DFT results

## diamond cubic Si, complex formed by a substitutional nitrogen impurity and a substitutional selenium impurity, charge 0, C3v symmetry
r²SCAN results
average N–Si bond length (3 bonds of the defect N, 64-site supercell, single k-point): 1.839 Å
total spin magnetic moment: 1 μB